DFT results

compound, space group, system, method, remark, result
orthorhombic Fe2Rh4SnPb, "Cmmm, No. 65", -, DFT-PBEsol, -, density of states within about 0.4 eV of the Fermi level 0.855 states/eV per atom; spin polarisation near the Fermi level -59.97 %; shear modulus (Hill average) 67.32 GPa; Young's modulus (Hill average) 181.1 GPa; highest zone-centre vibration of the computed cell 226.2 cm⁻¹; largest spin moment on one atom 3.130 μB
tetragonal ordered CuSn0.5Ge0.5As2, "I-4, No. 82", -, rVV10, -, density of states within about 0.4 eV of the Fermi level 0.435 states/eV per atom
trigonal Hf2Ti4CN5, "P3m1, No. 156", -, MS1, -, density of states within about 0.4 eV of the Fermi level 0.345 states/eV per atom
tetragonal CaPdRuGe2, "I-4m2, No. 119", -, DFT-PBEsol, -, density of states within about 0.4 eV of the Fermi level 0.411 states/eV per atom
orthorhombic AlPt, "Pmma, No. 51", -, PBEsol+SOC, -, density of states within about 0.4 eV of the Fermi level 0.325 states/eV per atom
TiSe2, Pbcn, -1.6% biaxial strain in the (001) plane, rev-vdW-DF2, doubtful, density of states within about 0.4 eV of the Fermi level 0.429 states/eV per atom
monoclinic Hf3SnSe6Te2, "P2/m, No. 10", -, HSE06+D3(BJ), -, density of states within about 0.4 eV of the Fermi level 0.112 states/eV per atom
monoclinic SnGe6C, "Pm, No. 6", -, r²SCAN+SOC, -, density of states within about 0.4 eV of the Fermi level 0.125 states/eV per atom
trigonal Si3C, "P3m1, No. 156", -, DFT-HSE06, -, density of states within about 0.4 eV of the Fermi level 0.117 states/eV per atom
cubic PdAlSn, "F-43m, No. 216", -, MS2, -, density of states within about 0.4 eV of the Fermi level 0.321 states/eV per atom
tetragonal CoNi3Ga4Ge4, "I-42m, No. 121", uniaxial [110] strain of -3.6%, DFT-HSE06, -, "density of states within about 0.4 eV of the Fermi level 0.305 states/eV per atom; energy relative to the unstrained cell 9.816 meV/atom; uniaxial stress, positive in tension -6.085 GPa"
monoclinic La3Y3Bi3Te2Se, "Cm, No. 8", at 4 GPa, DFT-HSE06, -, density of states within about 0.4 eV of the Fermi level 0.368 states/eV per atom